DFT results

r2SCAN meta-GGA run on intermetallic PaSc2Os3 in P-3m1, trigonal finished: ratio of absorption cross-section to particle volume for a small sphere suspended in water at wavelengths of 400 to 700 nm = 9.5 μm²/μm³, ratio of absorption cross-section to particle volume for a small sphere suspended in water at wavelengths of 700 to 1350 nm = 4.2 μm²/μm³
r2SCAN meta-GGA run on intermetallic Sc2Mg2Ag3 in R-3m, rhombohedral finished: ratio of absorption cross-section to particle volume for a small sphere suspended in water at wavelengths of 400 to 700 nm = 22 μm²/μm³, ratio of absorption cross-section to particle volume for a small sphere suspended in water at wavelengths of 700 to 1350 nm = 5.8 μm²/μm³
r2SCAN meta-GGA run on intermetallic ErAuSn in P6_3mc, hexagonal finished: ratio of absorption cross-section to particle volume for a small sphere suspended in water at wavelengths of 400 to 700 nm = 9.6 μm²/μm³, ratio of absorption cross-section to particle volume for a small sphere suspended in water at wavelengths of 700 to 1350 nm = 2.6 μm²/μm³
r2SCAN meta-GGA run on ScIr2Ga2 in P4/mbm finished: ratio of absorption cross-section to particle volume for a small sphere suspended in water at wavelengths of 400 to 700 nm = 17 μm²/μm³, ratio of absorption cross-section to particle volume for a small sphere suspended in water at wavelengths of 700 to 1350 nm = 6.6 μm²/μm³
r2SCAN meta-GGA run on BaCuP2 (barium copper phosphide) in P2/m, monoclinic finished: ratio of absorption cross-section to particle volume for a small sphere suspended in water at wavelengths of 400 to 700 nm = 16 μm²/μm³, ratio of absorption cross-section to particle volume for a small sphere suspended in water at wavelengths of 700 to 1350 nm = 7.4 μm²/μm³
r2SCAN meta-GGA run on intermetallic YSc3Ir4 in P4/mmm, tetragonal finished: ratio of absorption cross-section to particle volume for a small sphere suspended in water at wavelengths of 400 to 700 nm = 23 μm²/μm³, ratio of absorption cross-section to particle volume for a small sphere suspended in water at wavelengths of 700 to 1350 nm = 3.7 μm²/μm³
r2SCAN meta-GGA run on intermetallic BaAgGa11 in C2/m, monoclinic finished: ratio of absorption cross-section to particle volume for a small sphere suspended in water at wavelengths of 400 to 700 nm = 5.9 μm²/μm³, ratio of absorption cross-section to particle volume for a small sphere suspended in water at wavelengths of 700 to 1350 nm = 1.8 μm²/μm³
r2SCAN meta-GGA run on intermetallic Sc5CuZn4 in P4/mmm, tetragonal finished: ratio of absorption cross-section to particle volume for a small sphere suspended in water at wavelengths of 400 to 700 nm = 19 μm²/μm³, ratio of absorption cross-section to particle volume for a small sphere suspended in water at wavelengths of 700 to 1350 nm = 8.9 μm²/μm³
r2SCAN meta-GGA run on TaAs in P-6m2 finished: ratio of absorption cross-section to particle volume for a small sphere suspended in water at wavelengths of 400 to 700 nm = 11 μm²/μm³, ratio of absorption cross-section to particle volume for a small sphere suspended in water at wavelengths of 700 to 1350 nm = 2.9 μm²/μm³
r2SCAN meta-GGA run on intermetallic ThAg5 in F-43m, cubic finished: ratio of absorption cross-section to particle volume for a small sphere suspended in water at wavelengths of 400 to 700 nm = 22 μm²/μm³, ratio of absorption cross-section to particle volume for a small sphere suspended in water at wavelengths of 700 to 1350 nm = 4.2 μm²/μm³
r2SCAN meta-GGA run on Sr2Pd4AuGa3 in P-4m2 finished: ratio of absorption cross-section to particle volume for a small sphere suspended in water at wavelengths of 400 to 700 nm = 30 μm²/μm³, ratio of absorption cross-section to particle volume for a small sphere suspended in water at wavelengths of 700 to 1350 nm = 4.6 μm²/μm³
r²SCAN+rVV10 run on YMo6Te8 in R-3 finished: ratio of absorption cross-section to particle volume for a small sphere suspended in water at wavelengths of 400 to 700 nm = 6.9 μm²/μm³, ratio of absorption cross-section to particle volume for a small sphere suspended in water at wavelengths of 700 to 1350 nm = 2.3 μm²/μm³
r2SCAN meta-GGA run on LaNiRhSbP in P4/nmm, tetragonal finished: ratio of absorption cross-section to particle volume for a small sphere suspended in water at wavelengths of 400 to 700 nm = 17 μm²/μm³, ratio of absorption cross-section to particle volume for a small sphere suspended in water at wavelengths of 700 to 1350 nm = 8.6 μm²/μm³
r2SCAN meta-GGA run on intermetallic Ca3Pd7Cu2 in R-3m, rhombohedral finished: ratio of absorption cross-section to particle volume for a small sphere suspended in water at wavelengths of 400 to 700 nm = 19 μm²/μm³, ratio of absorption cross-section to particle volume for a small sphere suspended in water at wavelengths of 700 to 1350 nm = 4.2 μm²/μm³
r²SCAN+rVV10 run on FeRuS2 (iron ruthenium sulfide) in P-4m2, tetragonal finished: ratio of absorption cross-section to particle volume for a small sphere suspended in water at wavelengths of 400 to 700 nm = 14 μm²/μm³, ratio of absorption cross-section to particle volume for a small sphere suspended in water at wavelengths of 700 to 1350 nm = 4.7 μm²/μm³
r2SCAN meta-GGA run on intermetallic HfNi2Pt in Cmcm, orthorhombic finished: ratio of absorption cross-section to particle volume for a small sphere suspended in water at wavelengths of 400 to 700 nm = 11 μm²/μm³, ratio of absorption cross-section to particle volume for a small sphere suspended in water at wavelengths of 700 to 1350 nm = 2.6 μm²/μm³
r2SCAN meta-GGA run on La2Mo2Ge2C in C2/m, monoclinic finished: ratio of absorption cross-section to particle volume for a small sphere suspended in water at wavelengths of 400 to 700 nm = 13 μm²/μm³, ratio of absorption cross-section to particle volume for a small sphere suspended in water at wavelengths of 700 to 1350 nm = 4.8 μm²/μm³
r2SCAN meta-GGA run on Sc3Zn4Sn2 in C2/m finished: ratio of absorption cross-section to particle volume for a small sphere suspended in water at wavelengths of 400 to 700 nm = 14 μm²/μm³, ratio of absorption cross-section to particle volume for a small sphere suspended in water at wavelengths of 700 to 1350 nm = 6.2 μm²/μm³
r2SCAN meta-GGA run on YTi5 in P-62m finished: ratio of absorption cross-section to particle volume for a small sphere suspended in water at wavelengths of 400 to 700 nm = 13 μm²/μm³, ratio of absorption cross-section to particle volume for a small sphere suspended in water at wavelengths of 700 to 1350 nm = 4.2 μm²/μm³
r2SCAN meta-GGA run on Ac2PtZn3 in Pmm2 finished: ratio of absorption cross-section to particle volume for a small sphere suspended in water at wavelengths of 400 to 700 nm = 29 μm²/μm³, ratio of absorption cross-section to particle volume for a small sphere suspended in water at wavelengths of 700 to 1350 nm = 3.7 μm²/μm³
r2SCAN meta-GGA run on CaTa4S8 in P63/mmc finished: ratio of absorption cross-section to particle volume for a small sphere suspended in water at wavelengths of 400 to 700 nm = 4.9 μm²/μm³, ratio of absorption cross-section to particle volume for a small sphere suspended in water at wavelengths of 700 to 1350 nm = 5.2 μm²/μm³
r2SCAN meta-GGA run on Co3Si (cobalt silicide) in Pmmn, orthorhombic finished: ratio of absorption cross-section to particle volume for a small sphere suspended in water at wavelengths of 400 to 700 nm = 16 μm²/μm³, ratio of absorption cross-section to particle volume for a small sphere suspended in water at wavelengths of 700 to 1350 nm = 4.0 μm²/μm³
r2SCAN meta-GGA run on Ca3PdSn3Ge2 (calcium palladium tin germanide) in P-62m, hexagonal finished: ratio of absorption cross-section to particle volume for a small sphere suspended in water at wavelengths of 400 to 700 nm = 15 μm²/μm³, ratio of absorption cross-section to particle volume for a small sphere suspended in water at wavelengths of 700 to 1350 nm = 5.7 μm²/μm³
r2SCAN meta-GGA run on Ag5SF2 in Cm finished: ratio of absorption cross-section to particle volume for a small sphere suspended in water at wavelengths of 400 to 700 nm = 20 μm²/μm³, ratio of absorption cross-section to particle volume for a small sphere suspended in water at wavelengths of 700 to 1350 nm = 8.8 μm²/μm³
r2SCAN meta-GGA run on intermetallic SrIr2Al3 in Cmcm, orthorhombic finished: ratio of absorption cross-section to particle volume for a small sphere suspended in water at wavelengths of 400 to 700 nm = 25 μm²/μm³, ratio of absorption cross-section to particle volume for a small sphere suspended in water at wavelengths of 700 to 1350 nm = 6.6 μm²/μm³
r2SCAN meta-GGA run on intermetallic Y3ScRh4 in P4/mmm, tetragonal finished: ratio of absorption cross-section to particle volume for a small sphere suspended in water at wavelengths of 400 to 700 nm = 23 μm²/μm³, ratio of absorption cross-section to particle volume for a small sphere suspended in water at wavelengths of 700 to 1350 nm = 6.1 μm²/μm³
r2SCAN meta-GGA run on intermetallic Ti8Mo2Os in C2/m, monoclinic finished: ratio of absorption cross-section to particle volume for a small sphere suspended in water at wavelengths of 400 to 700 nm = 11 μm²/μm³, ratio of absorption cross-section to particle volume for a small sphere suspended in water at wavelengths of 700 to 1350 nm = 4.6 μm²/μm³
r2SCAN meta-GGA run on Sr2NiRh3Ga4 in P-4m2 finished: ratio of absorption cross-section to particle volume for a small sphere suspended in water at wavelengths of 400 to 700 nm = 21 μm²/μm³, ratio of absorption cross-section to particle volume for a small sphere suspended in water at wavelengths of 700 to 1350 nm = 4.7 μm²/μm³
r2SCAN meta-GGA run on intermetallic Pr2Ni2Cd in P4/mbm, tetragonal finished: ratio of absorption cross-section to particle volume for a small sphere suspended in water at wavelengths of 400 to 700 nm = 17 μm²/μm³, ratio of absorption cross-section to particle volume for a small sphere suspended in water at wavelengths of 700 to 1350 nm = 4.7 μm²/μm³
r2SCAN meta-GGA run on YCu6O8Br in Fm-3m, cubic finished: ratio of absorption cross-section to particle volume for a small sphere suspended in water at wavelengths of 400 to 700 nm = 19 μm²/μm³, ratio of absorption cross-section to particle volume for a small sphere suspended in water at wavelengths of 700 to 1350 nm = 7.3 μm²/μm³
r2SCAN meta-GGA run on intermetallic Zr6NbZn in Fmmm, orthorhombic finished: ratio of absorption cross-section to particle volume for a small sphere suspended in water at wavelengths of 400 to 700 nm = 14 μm²/μm³, ratio of absorption cross-section to particle volume for a small sphere suspended in water at wavelengths of 700 to 1350 nm = 3.8 μm²/μm³
r2SCAN meta-GGA run on Zr3NiC (zirconium nickel carbide) in Cmcm, orthorhombic finished: ratio of absorption cross-section to particle volume for a small sphere suspended in water at wavelengths of 400 to 700 nm = 18 μm²/μm³, ratio of absorption cross-section to particle volume for a small sphere suspended in water at wavelengths of 700 to 1350 nm = 4.7 μm²/μm³